Nb5Pt3O in P63/mcm, #193; DFT (r2SCAN); states at the Fermi level 0.74 per eV per atom
Nb5ZnB2 in I4/mcm; DFT (r2SCAN); states at the Fermi level 0.57 per eV per atom
RhZn5 in P-62m, #189; DFT (r2SCAN); states at the Fermi level 0.35 per eV per atom
SrAuZnGa2 in I-4m2; DFT (r2SCAN); states at the Fermi level 0.41 per eV per atom
Sc2ZrNi3 in Cmmm, #65; DFT (r2SCAN); states at the Fermi level 0.75 per eV per atom
Co2NiGa8 in Cmmm, #65; DFT (r2SCAN); states at the Fermi level 0.48 per eV per atom
CsNa4Ag3F12 in Im-3, #204; DFT (r2SCAN); states at the Fermi level 0.76 per eV per atom
Zr2CuP in Amm2, #38; DFT (r2SCAN); states at the Fermi level 0.53 per eV per atom
La2RuIr3Ge4 in P-4m2, #115; DFT (r2SCAN); states at the Fermi level 0.48 per eV per atom
Ti2Fe3Sn2 in R3m, #160; DFT (r2SCAN); states at the Fermi level 0.70 per eV per atom
CsPaOsO6 in Imma, #74; DFT (r2SCAN); states at the Fermi level 0.56 per eV per atom
Sr4Pd2Ag3 in C2/m, #12; DFT (r2SCAN); states at the Fermi level 0.50 per eV per atom
MoSb2Se in P21/c, #14; DFT (r2SCAN); states at the Fermi level 0.22 per eV per atom
LaNi2Cu2 in I4/mmm; DFT (r2SCAN); states at the Fermi level 0.46 per eV per atom
Ca2Pt2ZnSn3 in Cm; DFT (r2SCAN); states at the Fermi level 0.30 per eV per atom
MgCd2RuO6 in P21/c, #14; DFT (r2SCAN); states at the Fermi level 0.38 per eV per atom
Hf4AuGaN2 in P-6m2, #187; DFT (r2SCAN); states at the Fermi level 0.31 per eV per atom
Rh5Pt in P4/mmm; DFT (r2SCAN); states at the Fermi level 1.36 per eV per atom
Nb4Fe3Si5 in Amm2; DFT (r2SCAN); states at the Fermi level 0.40 per eV per atom
Ag2Zn3Al in C2/c, #15; DFT (r2SCAN); states at the Fermi level 0.25 per eV per atom
Ca6GaSn2 in P-62m, #189; DFT (r2SCAN); states at the Fermi level 0.29 per eV per atom
Zr4Co3Ru in Pmmm, #47; DFT (r2SCAN); states at the Fermi level 0.58 per eV per atom
Na2CeSnCl8 in P2/m, #10; r2SCAN+rVV10; states at the Fermi level 0.59 per eV per atom
Rh5CuZn4 in P4/mmm, #123; DFT (r2SCAN); states at the Fermi level 0.80 per eV per atom